* KBa$_2$PO (space group P4/mmm): DFT (PBEsol) elastic stiffness c13 13.61 GPa, elastic stiffness c33 97.80 GPa, elastic stiffness c44 19.58 GPa, polycrystalline Poisson's ratio ν (Hill average) 0.245, isotropic aggregate V$_P$ 4.295 km/s, isotropic aggregate V$_S$ 2.497 km/s
* NbAsS (space group Immm), +1.5% uniaxial strain along [001]: hybrid DFT (HSE06) calculated band gap 0.00 eV